DFT results

1. SrI₂ (Pnma), (100) facet, 18.9 Å film: HSE06@PBE theoretical lowest direct bandgap 4.748 eV
2. rock-salt RbF, (001) facet, 14.4 Å film: HSE06@PBE theoretical lowest direct bandgap 6.876 eV; vs experimental value: bulk RbF (cubic NaCl, Fm-3m): band gap 10.0 eV
3. ScGe₂SbSe₅ (P3m1): HSEsol theoretical lowest direct bandgap 0.963 eV
4. NaAsF6, (001) film, about 8 Å thick (on the ordered crystal's own axes): LAK theoretical lowest direct bandgap 6.288 eV
5. ZnMg₄O₅ (Immm), (001) facet, 7.4 Å film: LDA theoretical lowest direct bandgap 1.662 eV
6. Bi₂Te₃ (R3̄m), sheet, 2 layers: PBE+D3(BJ) theoretical lowest direct bandgap 0.585 eV; vs experimental value: bulk Bi2Te3 (R-3m): smallest direct gap 0.18 eV
7. 3C-SiC (F4̄3m), (110) facet, 10.8 Å film, hydrogen-capped: PBEsol theoretical lowest direct bandgap 1.780 eV; vs experimental value: bulk SiC (3C, F-43m): smallest direct gap 6.0 eV (298 K)
8. GaAl2As3, (100) film, about 8 Å thick ({110} on the underlying cubic axes), with P for the outermost As: PBE theoretical lowest direct bandgap 1.551 eV
9. KSnAs (P63mc), (10-10) surface, 3.6 Å film: HSEsol theoretical lowest direct bandgap 1.303 eV
10. ZrMgLi₂O₄ (I4̄m2), (100) facet, 10.5 Å film: optB86b-vdW theoretical lowest direct bandgap 3.135 eV
11. AlAsN₂O (Cc), (010) facet, 8.7 Å film: HSE06@PBE theoretical lowest direct bandgap 3.575 eV
12. AlGaN2 (P3m1), (11-20) surface, 9.4 Å film: PBE0@PBE theoretical lowest direct bandgap 4.338 eV
13. hexagonal GaS, sheet, 1 layer: PBE+D3(BJ) theoretical lowest direct bandgap 2.691 eV; vs experimental value: bulk GaS (P63/mmc): smallest direct gap 2.8 eV (298 K, approximate one-photon absorption edge)
14. Y₂GeI₂ (R3̄m), sheet, 3 layers: PBE+D3(BJ) (remark: doubtful: the gap is so narrow that the bands may be crossed or inverted) theoretical lowest direct bandgap 0.468 eV
15. Cd₄SeTe₃ (Cm), (010) facet, 6.9 Å film: HSE06@PBE theoretical lowest direct bandgap 2.322 eV
16. alpha-Ga₂O₃ (R3̄c), (0001) facet, 4.5 Å film: PBE theoretical lowest direct bandgap 2.196 eV; vs experimental value: bulk Ga2O3 (α (corundum), R-3c): smallest direct gap 5.3 eV
17. GaLiS₂ (P3m1), (112̄0) facet, 3.8 Å film: PBE0@PBE theoretical lowest direct bandgap 5.074 eV; vs experimental value: bulk GaLiS2 (Pna21): band gap 4.15 eV
18. wurtzite AlAs (P63mc): HSE03 theoretical lowest direct bandgap 2.252 eV; vs experimental value: AlAs (F-43m): smallest direct gap 3.1 eV (0 K, at zone centre)
19. GaSb, (110) film, about 9 Å thick, with P for the outermost Sb: HSE06@PBE theoretical lowest direct bandgap 0.851 eV
20. monoclinic WZnO₄, (001) facet, 10.0 Å film: RPBE theoretical lowest direct bandgap 3.501 eV
21. ZrHfO₄ (Pmmn), (010) facet, 7.2 Å film: HSE06@PBE theoretical lowest direct bandgap 5.523 eV
22. Bi₃SbSeTe₅ (Cm): PBE theoretical lowest direct bandgap 0.529 eV
23. InGaSe2 (P3m1), sheet, 1 layer: r2SCAN+D3(BJ) theoretical lowest direct bandgap 2.142 eV
24. beta-Si₃N₄: LDA theoretical lowest direct bandgap 4.313 eV; vs experimental value: Si3N4 (c (cubic), Fd-3m): band gap 4.8 eV